First-principles data

α-cristobalite SiO2(101) with 4.9 single silanols per nm², C atom (in C4H13N2Zr; bonded to 3 H and N; C-N 1.44 Å) of the adsorbed product of the step O-Zr(NMe2)3* → O-ZrH(NMe2)2* + MeN=CH2 (earlier: Zr(NMe2)4 binds at O-H and loses NMe2 as HNMe2), coverage 0.61 per nm² | PBEsol ΔSCF on r2SCAN+rVV10 geometries (remark: not checked against measurements; the product may have lower forms) | core-level C 1s binding-energy shift (relative to C bonded to 3 H and N in gaseous Zr(NMe2)4) 0.45 eV
2×1-reconstructed Si(100) slab with both atoms of every dimer singly Cl-terminated, C atom (in C2H5; bonded to 3 H and C) of reacted AlEt3 (split into C4H10AlCl (with Cl from the slab, with no bond to the surface) and C2H5 (on Si)), adsorption density 0.85 nm⁻² | PBEsol ΔSCF on r2SCAN+rVV10 geometries (remark: not checked against measurements; other products may be lower) | core-level C 1s binding-energy shift (relative to C bonded to 3 H and C in gaseous AlEt3) -0.93 eV
clean m-HfO2(-111), C atom (bonded to 3 H and C; one of 2 alike) of intact adsorbed ZnEt2, adsorption density 0.76 nm⁻² | r2SCAN ΔSCF on r2SCAN+rVV10 geometries (remark: not checked against measurements) | core-level C 1s binding-energy shift (relative to C bonded to 3 H and C in gaseous ZnEt2) -0.58 eV | initial-state part of the C 1s shift (relative to C bonded to 3 H and C in gaseous ZnEt2) 0.79 eV | final-state (screening) part of the C 1s shift (relative to C bonded to 3 H and C in gaseous ZnEt2) -1.37 eV
Ru(0001), with a quarter layer of O in hcp hollows (2×2), C atom (bonded to 3 H and C; one of 2 alike) of intact adsorbed 3-hexyne, coverage 0.99 per nm² | RPBE ΔSCF on r2SCAN+rVV10 geometries (remark: not checked against measurements) | core-level C 1s binding-energy shift (relative to C bonded to 3 H and C in gaseous hexyne, after adding the adsorbate-free surface's work function) -1.16 eV
bare α-Al2O3(0001), C atom (bonded to 3 H and N; one of 2 alike) of intact adsorbed SiMe3(NMe2), coverage 0.73 per nm² | PBEsol ΔSCF on r2SCAN+rVV10 geometries (remark: not checked against measurements) | core-level C 1s binding-energy shift (relative to C bonded to 3 H and N in gaseous SiMe3(NMe2)) -0.14 eV
Mo(110) with half a monolayer of O adsorbed at three-fold hollows in a (2×1) pattern, C atom (bonded to 3 H and Si; one of 3 alike) of intact adsorbed SiHMe3, adsorption density 0.89 nm⁻² | RPBE ΔSCF on r2SCAN+rVV10 geometries (remark: not checked against measurements; at best metastable, as a reacted form is lower; the hole is probably overscreened in this small cell) | core-level C 1s binding-energy shift (relative to C bonded to 3 H and Si in gaseous SiHMe3, after adding the adsorbate-free surface's work function) -0.67 eV
NH2/NH-terminated β-Si3N4(0001) with 6.0 NH2 nm⁻² and 6.0 NH nm⁻², C atom (in C5HF6O2, which has no bond to the surface; bonded to O and 2 C; one of 2 alike) of reacted hexafluoroacetylacetone (enol) (split into C5HF6O2 (with no bond to the surface) and H (on N)), adsorption density 0.67 nm⁻² | HSE06 ΔSCF on r2SCAN+rVV10 geometries (remark: not checked against measurements; other products may be lower; less sure, as electrons probably drifted into a level that the hole pulls down) | core-level C 1s binding-energy shift (relative to C bonded to O and 2 C in gaseous Hhfac, 1.23, 1.43 and 1.54 Å from its heavy neighbours) -3.52 eV